{"formula": "ordered HgSe0.25S0.75", "sg": "P-43m, No. 215", "xc": "Stillinger-Weber (force field)", "volume [Å³ per atom]": 25.8}
{"formula": "SnS2", "sg": "I-42d", "case": "(110) surface, 9.5 Å film", "xc": "r²SCAN+D3(BJ)", "ionisation energy [eV]": 6.49, "lab value": "SnS2 (P-3m1): ionisation energy 6.44 eV (single crystal, 300 K, slight surface contamination, possible band bending, XPS)"}
{"formula": "NiAgCu2", "sg": "P2_1/m, No. 11", "case": "(010) surface, 5.3 Å film", "xc": "GGA-PBEsol", "E_vac − EF [eV]": 4.42}
{"formula": "Ge2As2O", "sg": "Cmc2_1, No. 36", "xc": "GGA-PBE", "remark": "doubtful", "average high-frequency dielectric constant": 12.15, "n_avg (long-wavelength limit, mean over directions)": 3.486}